Q: What does r²SCAN give for tetragonal terbium titanium germanide TbTiGe (I4/mmm) (no spin)?
A: The ΔHf is -0.73 eV atom⁻¹.

Task: estimate the r2SCAN+rVV10 result for tetragonal silver cadmium tin telluride Ag2CdSnTe4 (I-42m).
Answer: ΔHf -0.23 eV atom⁻¹

Task: estimate the r²SCAN result for orthorhombic barium nickel germanide BaNiGe (Pnma).
Answer: ΔHf -0.55 eV atom⁻¹

Q: What does r²SCAN give for Fe3Co7 (C2/m)?
A: The ΔHf is -0.12 eV atom⁻¹.

Q: What does HSE06 give for orthorhombic CuSbS (Pnma)?
A: The ΔHf is -0.23 eV atom⁻¹.

Q: What does r²SCAN give for hibonite (CaAl12O19)?
A: The ΔHf is -3.31 eV atom⁻¹.
As measured, it has a formation enthalpy of -10813 kJ/mol (298 K).

Task: estimate the r²SCAN result for CsGdS4 (P4/nbm).
Answer: ΔHf -1.42 eV atom⁻¹

Task: estimate the r2SCAN+rVV10 result for beta-InSe.
Answer: ΔHf -0.65 eV atom⁻¹
Experimentally, InSe (phase not stated) has a formation enthalpy of -28 kcal/mol (298 K).

Q: What does r²SCAN give for Fe3Pt2 (I4/mmm)?
A: The ΔHf is -0.26 eV atom⁻¹.

Q: What does r²SCAN give for orthorhombic calcium yttrium oxide CaY2O4 (Pnma)?
A: The ΔHf is -3.63 eV atom⁻¹.

Q: What does r²SCAN give for tetragonal Ba-Ag-Ga compound Ba2AgGa7 (P-4m2) (no spin)?
A: The ΔHf is -0.46 eV atom⁻¹.

Task: estimate the r²SCAN result for orthorhombic PbCu2SeS2 (Cmc2_1).
Answer: ΔHf -0.32 eV atom⁻¹

Task: estimate the r²SCAN result for GdYAl (Pnma).
Answer: ΔHf -0.33 eV atom⁻¹

Q: What does r2SCAN+rVV10 give for zinc-blende CaTe?
A: The ΔHf is -1.60 eV atom⁻¹.
Measurements on CaTe (Fm-3m) find a formation enthalpy of -1.37 eV/atom.

Q: What does r²SCAN give for orthorhombic magnesium rhodium silicide Mg2Rh3Si (Cmmm)?
A: The ΔHf is -0.77 eV atom⁻¹.

Task: estimate the r²SCAN result for Ba3Ga3TaSi2O14 (P321).
Answer: ΔHf -2.91 eV atom⁻¹